Crystal & Space group & Theory & Remark & Magnetic moment [μB per atom] \\
\hline
Sc7Cu2Te2 & Imm2 & DFT (r2SCAN) & the magnetic order is undecided & 0.2 \\
Na₂ReO₃ & P2₁/m, No. 11 & r2SCAN+rVV10 & - & 0.0 \\
Y3AsTe2 & I4/mmm & DFT (r2SCAN) & - & 0.0 \\
D022 TaGa₃ & - & DFT (r2SCAN) & - & 0.0 \\
La₂Ni₄ZnSi₃ & P4mm, No. 99 & DFT (r2SCAN) & the magnetic order is undecided & 0.1 \\
HfNb2C2 & R3m & DFT (r2SCAN) & - & 0.0 \\
NbW₈ & R3̄, No. 148 & DFT (r2SCAN) & - & 0.0 \\
Ca4SnN4 & P-1 & hybrid DFT (HSE06) & - & 0.0 \\